1. La-Pd-Cu-Al compound La2Pd4CuAl3 (space group P-4m2, tetragonal): r2SCAN (remark: metallic, and in good metals electrons carry most of the heat) B/G 5.28, longitudinal wave velocity 4.23 km s⁻¹, v_t 1.64 km s⁻¹, average acoustic velocity 1.86 km s⁻¹, Debye temperature (Θ_D) 206 K, minimum phonon thermal conductivity 0.58 W/(m·K)
2. Ni5Zn2Ge (space group I4/mmm): r2SCAN (remark: metallic, and in good metals electrons carry most of the heat) B/G 2.61, longitudinal wave velocity 5.58 km s⁻¹, v_t 2.81 km s⁻¹, average acoustic velocity 3.15 km s⁻¹, Debye temperature (Θ_D) 418 K, minimum phonon thermal conductivity 1.2 W/(m·K)
3. titanium molybdenum carbide (Ti2Mo2C3) (space group C2/m, monoclinic): r2SCAN (remark: metallic, and in good metals electrons carry most of the heat) B/G 1.61, longitudinal wave velocity 7.96 km s⁻¹, v_t 4.64 km s⁻¹, average acoustic velocity 5.14 km s⁻¹, Debye temperature (Θ_D) 679 K, minimum phonon thermal conductivity 1.9 W/(m·K)
4. calcium molybdenum oxide (Ca2Mo3O8) (space group P-1, triclinic): r²SCAN+U B/G 2.57, longitudinal wave velocity 6.33 km s⁻¹, v_t 3.20 km s⁻¹, average acoustic velocity 3.59 km s⁻¹, Debye temperature (Θ_D) 450 K, minimum phonon thermal conductivity 1.3 W/(m·K)
5. MnSi4P4 (space group P1, triclinic): r2SCAN (remark: metallic, and in good metals electrons carry most of the heat) B/G 1.31, longitudinal wave velocity 8.30 km s⁻¹, v_t 5.11 km s⁻¹, average acoustic velocity 5.64 km s⁻¹, Debye temperature (Θ_D) 661 K, minimum phonon thermal conductivity 1.6 W/(m·K)
6. scandium hafnium nickel silicide (Sc2HfNi4Si4) (space group Immm, orthorhombic): r2SCAN (remark: metallic, and in good metals electrons carry most of the heat) B/G 1.50, longitudinal wave velocity 6.79 km s⁻¹, v_t 4.03 km s⁻¹, average acoustic velocity 4.47 km s⁻¹, Debye temperature (Θ_D) 553 K, minimum phonon thermal conductivity 1.4 W/(m·K)
7. Ti5Ge (space group P-62m): r2SCAN (remark: metallic, and in good metals electrons carry most of the heat) B/G 2.21, longitudinal wave velocity 6.14 km s⁻¹, v_t 3.26 km s⁻¹, average acoustic velocity 3.64 km s⁻¹, Debye temperature (Θ_D) 426 K, minimum phonon thermal conductivity 1.1 W/(m·K)
8. Sc-Ir-Cu-Al compound Sc4IrCu2Al (space group R-3m, rhombohedral): r2SCAN (remark: metallic, and in good metals electrons carry most of the heat) B/G 2.23, longitudinal wave velocity 5.21 km s⁻¹, v_t 2.76 km s⁻¹, average acoustic velocity 3.08 km s⁻¹, Debye temperature (Θ_D) 353 K, minimum phonon thermal conductivity 0.88 W/(m·K)
9. barium iridium oxide (Ba2Ir3O8) (space group C2/m, monoclinic): r2SCAN B/G 3.52, longitudinal wave velocity 4.49 km s⁻¹, v_t 2.04 km s⁻¹, average acoustic velocity 2.30 km s⁻¹, Debye temperature (Θ_D) 276 K, minimum phonon thermal conductivity 0.78 W/(m·K)
10. MgSc5N6 (space group C2/m): r2SCAN (remark: metallic, and in good metals electrons carry most of the heat) B/G 1.44, longitudinal wave velocity 9.65 km s⁻¹, v_t 5.79 km s⁻¹, average acoustic velocity 6.40 km s⁻¹, Debye temperature (Θ_D) 850 K, minimum phonon thermal conductivity 2.3 W/(m·K)
11. Mg7Al (space group I4/mmm): r2SCAN (remark: metallic, and in good metals electrons carry most of the heat) B/G 1.71, longitudinal wave velocity 6.38 km s⁻¹, v_t 3.66 km s⁻¹, average acoustic velocity 4.07 km s⁻¹, Debye temperature (Θ_D) 435 K, minimum phonon thermal conductivity 0.98 W/(m·K)
12. barium iridium germanide (BaIr2Ge2) (space group I4/mmm, tetragonal): r2SCAN (remark: metallic, and in good metals electrons carry most of the heat) B/G 1.55, longitudinal wave velocity 3.73 km s⁻¹, v_t 2.20 km s⁻¹, average acoustic velocity 2.43 km s⁻¹, Debye temperature (Θ_D) 261 K, minimum phonon thermal conductivity 0.59 W/(m·K)